Computed values

## Se3SiTl2 in P-1, no. 2, H_i
r²SCAN+rVV10, against HSE06's band edges results
donor transition level below the conduction band minimum: 1.22 eV
H_i acceptor level above the VBM: 0.82 eV
depth of the deepest CTL from the closest band edge: 0.82 eV

## O3Rb2Sn in Cmcm, no. 63, H_i
r²SCAN, against HSE06's band edges results
donor transition level below the conduction band minimum: 0.30 eV
H_i acceptor level above the VBM: 3.63 eV
depth of the deepest CTL from the closest band edge: 0.30 eV

## Cl7NbTa2 in I4/mmm, no. 139, V_Cl
r²SCAN+rVV10, against HSE06's band edges results
donor transition level below the conduction band minimum: 0.71 eV
acceptor charge transition level referenced to the VBM: 1.20 eV
depth of the deepest CTL from the closest band edge: 0.49 eV

## Na2ThTe3 in C2/c, interstitial H
r²SCAN+rVV10, against HSE06's band edges results
donor transition level below the conduction band minimum: 0.85 eV
H_i acceptor level above the VBM: 1.14 eV
depth of the deepest CTL from the closest band edge: 0.85 eV